First-principles data

compound, system, functional, remark, "energy to release H to an interstitial site 5.8 Å into amorphous InGaZnO₄, Fermi level at mid-gap of amorphous InGaZnO₄ [eV]"
W on Ga's site with added H near the interface of amorphous HfO2 on amorphous InGaZnO4, 2.8 Å into the amorphous InGaZnO4 from interface 1, DFT-HSE06, "one site in one model; binding against interstitial H probably comes from the glass's unlike sites, not an attraction; includes a wider rearrangement of the stack; an unsure charge correction; not checked against measurements", 0.51